InGa3BAs5 [R3m] was studied in DFT-LDA, where its average DOS within approximately ±0.2 eV of the Fermi level equals 0.028 states/eV per atom. MgHfPtPd [F-43m] was studied in r2SCAN meta-GGA, where its average DOS within approximately ±0.2 eV of the Fermi level equals 0.492 states/eV per atom, its average v_F equals 6.582 10⁵ m/s, its orientationally averaged unscreened plasma frequency equals 5.861 eV and its orientation-averaged ρλ product equals 9.853 10⁻¹⁶ Ω m². Within r2SCAN+SOC, In2B2AsBi3 [C2] is found to have an average DOS within approximately ±0.2 eV of the Fermi level of 0.047 states/eV per atom. Within DFT (PBEsol), Cu5S4Te [R3m] is found to have an average DOS within approximately ±0.2 eV of the Fermi level of 0.755 states/eV per atom. Within HSE06 hybrid DFT, Fe6SnGe [P4/mmm] (using the Fe6AlGe cell parameters) is found to have an average DOS within approximately ±0.2 eV of the Fermi level of 0.300 states/eV per atom, a spin polarization near the Fermi level of -33.20 % and a maximum local spin moment of 3.009 μB. MgLa2 [Cmcm] ((001) biaxial strain, ε = +0.5%) was studied in HSE06 hybrid DFT, where its average DOS within approximately ±0.2 eV of the Fermi level equals 1.005 states/eV per atom, its energy relative to the unstrained structure equals 0.464 meV per atom and its mean biaxial stress (tension positive) equals 0.328 GPa. Within DFT-LDA, TiNbTaN3 [Cm] is found to have an average DOS within approximately ±0.2 eV of the Fermi level of 0.521 states/eV per atom, an orientationally averaged unscreened plasma frequency of 3.290 eV and an orientation-averaged ρλ product of 14.22 10⁻¹⁶ Ω m². Sc2RuAl [Fm-3m] (using the Sc2RuCo cell parameters) was studied in r2SCAN meta-GGA, where its average DOS within approximately ±0.2 eV of the Fermi level equals 0.476 states/eV per atom, its average v_F equals 4.993 10⁵ m/s, its orientationally averaged unscreened plasma frequency equals 4.614 eV and its orientation-averaged ρλ product equals 12.00 10⁻¹⁶ Ω m².